Computed values

r2SCAN+rVV10 run on body-centered cubic Nb (110) grown on monoclinic Ta2O5 (100) (remark: this method failed a lab check: work of separation) finished: work of separation = 2.28 J/m²